Simulation summary

HZO (HfZrO₄) (Pc), Ta–H complex (Ta_Hf–Hᵢ), polar orthorhombic phase, Hf and Zr in alternate (001) planes, charge 0, atom: Zr with 7 O at 2.05 to 2.36 Å and 1 H at 2.15 Å, 2.2 Å from the defect | PBEsol ΔSCF on r2SCAN geometries (remark: such values missed their lab check, which had only other elements) | Zr 3d core-level shift relative to the perfect crystal -0.02 eV
o-Hf₀.₅Zr₀.₅O₂(100)/a-SiO₂ heterostructure, Zr atom (bonded to 6 O at 2.05 to 2.22 Å and 1 Cl at 2.40 Å; bonded to the added Cl; 1.7 Å into the orthorhombic Hf0.5Zr0.5O2 from the interface) at an O vacancy with added Cl (charge +1; 0.6 Å into the orthorhombic Hf0.5Zr0.5O2 from the interface) in a stack | r2SCAN ΔSCF on HSE06 geometries (remark: atoms' shifts narrowly missed their lab check; one small model of the interface; the alloy is an ordered stand-in) | chemical shift of the Zr 3d line relative to its mean in defect-free orthorhombic Hf₀.₅Zr₀.₅O₂ 0.09 eV
a-ZrO₂/a-Al₂O₃ stack, Zr atom (bonded to 6 O at 2.04 to 2.16 Å; 2.4 Å from the defect's centre; 2.8 Å into the amorphous ZrO2 from the interface) at an O vacancy (charge +2; 1.9 Å into the amorphous ZrO2 from the interface) in a stack | PBEsol ΔSCF on HSE06 geometries (remark: atoms' shifts narrowly missed their lab check; one small model of the interface; includes a wider rearrangement of the stack; atoms move off their sites; the defect has rebonded away from its first site) | ΔBE (Zr 3d, same atom, with defect minus without) 0.41 eV | Zr 3d core-level shift in the initial-state approximation, with respect to the same atom in the absence of the defect 0.38 eV | Zr 3d chemical shift due to final-state effects, relative to the same atom in the defect-free system 0.03 eV
ZrSiO4 (I41/amd), F on O's site next to a vacancy of O, charge -1, atom: Zr with 6 O at 2.12 to 2.30 Å and 1 F at 2.28 Å, 2.3 Å from the defect | HSE06 ΔSCF on r2SCAN geometries (remark: such values missed their lab check, which had only other elements; less sure, as charge may have moved towards the hole) | Zr 3d core-level shift relative to the perfect crystal -1.77 eV
corundum (aluminum oxide), Zr–Zr complex (Zr_Al–Zr_Al), charge 0, atom: Zr with 6 O at 2.07 to 2.17 Å and 1 Zr at 2.61 Å, part of the defect | HSE06 ΔSCF on r2SCAN geometries (remark: such values missed their lab check, which had only other elements; the ground state's spin is unsure; less sure, as charge may have moved towards the hole) | Zr 3d BE shift referenced to the zirconium-on-aluminum defect with charge +1 -3.53 eV
cubic yttria (Ia3̄), Zr–Zr complex (Zr_Y–Zr_Y), charge 0, on the Y site with 6 O at 2.25 to 2.33 Å, atom: Zr with 6 O at 2.10 to 2.72 Å, part of the defect | PBEsol ΔSCF on r2SCAN geometries (remark: such values missed their lab check, which had only other elements) | Zr 3d BE shift referenced to the zirconium-on-yttrium defect with charge +1 -1.30 eV
orthorhombic Hf0.5Zr0.5O2 between TiN(111) electrodes with 5.6 more O per nm², Zr atom (bonded to 6 O at 2.05 to 2.26 Å and 1 F at 2.25 Å; bonded to the added F; 3.0 Å into the orthorhombic Hf0.5Zr0.5O2 from the electrode's outer plane that the polarization points away from) at interstitial F (2.1 Å into the orthorhombic Hf0.5Zr0.5O2 from the electrode's outer plane that the polarization points away from) in a stack | PBEsol ΔSCF on r2SCAN geometries (remark: atoms' shifts narrowly missed their lab check; one small model of the interface; the oxide has a head-to-head domain wall; without the defect, a final state screened by an electron from the metal, up to 1 eV under the poorly screened one; a final state screened by an electron from the metal, up to 1 eV under the poorly screened one) | ΔBE (Zr 3d, same atom, with defect minus without) -0.08 eV | Zr 3d core-level shift in the initial-state approximation, with respect to the same atom in the absence of the defect -0.27 eV | Zr 3d chemical shift due to final-state effects, relative to the same atom in the defect-free system 0.19 eV
film of Hf₀.₅Zr₀.₅O₂ on SiO₂-covered Si(001), Zr atom (bonded to 6 O at 2.03 to 2.28 Å and 1 H at 2.05 Å; bonded to the added H; 5.0 Å into the amorphous Hf0.5Zr0.5O2 from the SiO2/Hf0.5Zr0.5O2 interface nearest the channel's upper face) at interstitial H (charge -1; 4.7 Å into the amorphous Hf0.5Zr0.5O2 from the SiO2/Hf0.5Zr0.5O2 interface nearest the channel's lower face) in a stack | HSE06 ΔSCF (remark: atoms' shifts narrowly missed their lab check; one small model of the interface; without the defect, a final state kept from drawing electrons into an empty level; a final state kept from drawing electrons into an empty level) | ΔBE (Zr 3d, same atom, with defect minus without) -0.43 eV
monoclinic zirconium dioxide (P2₁/c), N–Ti complex (N_O–Ti_Zr), charge -1, on the O site with 4 Zr at 2.15 to 2.27 Å, atom: Zr with 6 O at 2.06 to 2.28 Å and 1 N at 2.17 Å, 2.2 Å from the defect | PBEsol ΔSCF on r2SCAN geometries (remark: such values missed their lab check, which had only other elements) | Zr 3d core-level shift relative to the perfect crystal -0.57 eV
hexagonal lanthana (P3̄m1), Sr–Zr complex (Sr_La–Zr_La), charge 0, atom: Zr with 5 O at 2.04 to 2.20 Å, part of the defect | PBEsol ΔSCF on r2SCAN geometries (remark: such values missed their lab check, which had only other elements) | Zr 3d BE shift referenced to the zirconium-on-lanthanum defect with charge +1 -0.23 eV
wurtzite aluminum nitride (P6₃mc), Ca–Zr complex (Ca_Al–Zr_Al), charge 0, atom: Zr with 5 N at 2.00 to 2.82 Å, part of the defect | PBEsol ΔSCF on r2SCAN geometries (remark: such values missed their lab check, which had only other elements) | Zr 3d BE shift referenced to the zirconium-on-aluminum defect with charge +1 -0.73 eV